Crystal & System & Theory & Remark & Quadrupole coupling C_Q of ¹⁷O [MHz] & Field-gradient asymmetry η \\
\hline
amorphous InGaZnO4 cooled from the melt at 3 K/ps & O atom (bonded to 1 In and 2 Ga; 2.78 Å from the defect) at an O vacancy holding two H (charge 0; as two H on metals; the missing O was bonded to 2 In and 1 Zn; nearest metals In at 2.0 Å, In at 2.1 Å, Zn at 2.2 Å, Ga at 2.9 Å and Zn at 3.3 Å) & DFT (r2SCAN) & such values missed their lab check; a learned potential made the glass & 5.28 & 0.36 \\